ωB97X-D3(BJ) predicts that the TS of the protolysis HfCl₄(g) + H₂O₂(g) → Hf(OOH)Cl₃(g) + HCl(g) (on the singlet surface) has an incipient H–Cl bond distance of 1.41 Å and a Mayer bond order of the forming H-Cl bond of 0.69.